r²SCAN gives vacancy-mediated migration of Mn in hexagonal tantalum nitride TaN in P-6m2 (replacing nitrogen, with a nitrogen-site vacancy as its partner) (remark: this method missed its lab check) an activation energy for diffusion with a frozen-in vacancy concentration of 3.30 eV.

RPBE on r2SCAN geometries gives Nb migration by the vacancy mechanism in Mo2C in Pbcn (on Mo's site, paired with a vacancy of Mo, axes a < c < b) (remark: the same calculation in r2SCAN missed its lab check) an activation energy for diffusion with a frozen-in vacancy concentration of 2.55 eV.

r²SCAN predicts that vacancy-mediated migration of Hf in cubic Ir-Al compound IrAl in Pm-3m (replacing aluminum, with an aluminum-site vacancy as its partner) (remark: this method missed its lab check; the ideal crystal is unstable in this method) has an activation energy for diffusion with a frozen-in vacancy concentration of 3.44 eV.

optB86b-vdW on r2SCAN geometries predicts that Li migration by the vacancy mechanism in Nb2N in P-31m (on Nb's site, paired with a vacancy of Nb) (remark: the same calculation in r2SCAN missed its lab check) has an activation energy for diffusion with a frozen-in vacancy concentration of 2.72 eV.

r²SCAN predicts that vacancy-mediated migration of Ge in orthorhombic titanium silicide TiSi in Pnma (Si-site substitution plus Si vacancy, b < c < a cell convention) (remark: this method missed its lab check) has an activation energy for diffusion with a frozen-in vacancy concentration of 2.96 eV.

r²SCAN gives vacancy-mediated migration of Zr in tetragonal Ti2CN in I4_1/amd (alloy with ordered site occupancy, diffusing atom at a Ti lattice site, forming a pair with a missing Ti atom) (remark: this method missed its lab check) an activation energy for diffusion with a frozen-in vacancy concentration of 4.52 eV.

PBEsol on r2SCAN geometries gives vacancy-mediated migration of Hf in hexagonal titanium silicide Ti5Si3 in P6_3/mcm (replacing titanium, with a titanium-site vacancy as its partner) (remark: the same calculation in r2SCAN missed its lab check; a structure wasn't relaxed in its final electronic state) an activation energy for diffusion with a frozen-in vacancy concentration of 2.87 eV.

r²SCAN predicts that Pd migration by the vacancy mechanism in HfC in Fm-3m (on C's site, paired with a vacancy of C) (remark: this method missed its lab check) has an activation energy for diffusion with a frozen-in vacancy concentration of 3.59 eV.

optB86b-vdW on r2SCAN geometries predicts that vacancy-mediated migration of W in tetragonal Ti-Al compound TiAl3 in I4/mmm (starting from an W_Al–V_Al pair, whose minimum-energy arrangement puts W on the Ti sublattice) (remark: the same calculation in r2SCAN missed its lab check; a lower, disordered structure isn't counted; an upper bound) has an activation energy for diffusion with a frozen-in vacancy concentration of 0.78 eV.

optB86b-vdW on r2SCAN geometries gives Sc migration by the vacancy mechanism in Ni2Si in Pnma (on Ni's site, paired with a vacancy of Ni, axes b < a < c) (remark: the same calculation in r2SCAN missed its lab check) an activation energy for diffusion with a frozen-in vacancy concentration of 1.50 eV.

optB86b-vdW on r2SCAN geometries predicts that Ni migration by the vacancy mechanism in NbC in Fm-3m (on C's site, paired with a vacancy of C) (remark: the same calculation in r2SCAN missed its lab check) has an activation energy for diffusion with a frozen-in vacancy concentration of 2.63 eV.

optB86b-vdW on r2SCAN geometries predicts that Ga migration by the vacancy mechanism in RuSi in Pm-3m (on Ru's site, paired with a vacancy of Ru) (remark: the same calculation in r2SCAN missed its lab check; may not be converged with the cell's size) has an activation energy for diffusion with a frozen-in vacancy concentration of 3.10 eV.

RPBE on r2SCAN geometries gives vacancy-mediated migration of Nb in cubic Pt-Al compound PtAl2 in Fm-3m (replacing aluminum, with an aluminum-site vacancy as its partner) (remark: the same calculation in r2SCAN missed its lab check) an activation energy for diffusion with a frozen-in vacancy concentration of 1.04 eV.

RPBE on r2SCAN geometries predicts that vacancy-mediated migration of Hf in hexagonal Ti3SiC2 in P6_3/mmc (replacing silicon, with a silicon-site vacancy as its partner) (remark: the same calculation in r2SCAN missed its lab check) has an activation energy for diffusion with a frozen-in vacancy concentration of 1.05 eV.

PBEsol on r2SCAN geometries gives vacancy-mediated migration of Mn in cubic Ru-Ti compound RuTi in Pm-3m (replacing ruthenium, with a ruthenium-site vacancy as its partner) (remark: the same calculation in r2SCAN missed its lab check; an upper bound) an activation energy for diffusion with a frozen-in vacancy concentration of 4.19 eV.

r²SCAN gives vacancy-mediated migration of Be in hexagonal tungsten carbide WC in P-6m2 (replacing carbon, with a carbon-site vacancy as its partner) (remark: this method missed its lab check) an activation energy for diffusion with a frozen-in vacancy concentration of 2.90 eV.

optB86b-vdW on r2SCAN geometries predicts that vacancy-mediated migration of Os in orthorhombic titanium silicide TiSi2 in Fddd (on the Ti sublattice, in a pair with one Ti vacancy, cell setting with a < b < c) (remark: the same calculation in r2SCAN missed its lab check) has an activation energy for diffusion with a frozen-in vacancy concentration of 3.91 eV.

optB86b-vdW on r2SCAN geometries predicts that vacancy-mediated migration of Ru in cubic Rh-Al compound RhAl in Pm-3m (replacing rhodium, with a rhodium-site vacancy as its partner) (remark: the same calculation in r2SCAN missed its lab check) has an activation energy for diffusion with a frozen-in vacancy concentration of 3.93 eV.

PBEsol on r2SCAN geometries gives vacancy-mediated migration of Pd in tetragonal tungsten silicide WSi2 in I4/mmm (replacing silicon, with a silicon-site vacancy as its partner) (remark: the same calculation in r2SCAN missed its lab check; may not be converged with the cell's size) an activation energy for diffusion with a frozen-in vacancy concentration of 0.79 eV.

optB86b-vdW on r2SCAN geometries predicts that vacancy-mediated migration of vanadium in tetragonal Ru-Al compound Ru2Al3 in I4/mmm (replacing ruthenium, with a ruthenium-site vacancy as its partner) (remark: the same calculation in r2SCAN missed its lab check; an upper bound) has an activation energy for diffusion with a frozen-in vacancy concentration of 2.99 eV.

RPBE on r2SCAN geometries gives vacancy-mediated migration of Re in orthorhombic iridium silicide IrSi in Pnma (at an Ir lattice site with a paired Ir vacancy, cell axes ordered b < a < c) (remark: the same calculation in r2SCAN missed its lab check) an activation energy for diffusion with a frozen-in vacancy concentration of 2.62 eV.

optB86b-vdW on r2SCAN geometries predicts that vacancy-mediated migration of Re in orthorhombic molybdenum nitride MoN in Pnma (Mo-site substitution plus Mo vacancy, b < c < a cell convention) (remark: the same calculation in r2SCAN missed its lab check; the perfect host can distort, which makes this less sure) has an activation energy for diffusion with a frozen-in vacancy concentration of 2.75 eV.

r²SCAN gives vacancy-mediated migration of La in hexagonal molybdenum carbide MoC in P-6m2 (replacing molybdenum, with a molybdenum-site vacancy as its partner) (remark: this method missed its lab check) an activation energy for diffusion with a frozen-in vacancy concentration of 1.62 eV.

r²SCAN predicts that vacancy-mediated migration of Ge in cubic zirconium carbide ZrC in Fm-3m (replacing zirconium, with a zirconium-site vacancy as its partner) (remark: this method missed its lab check; a lower path may be missing) has an activation energy for diffusion with a frozen-in vacancy concentration of 2.01 eV.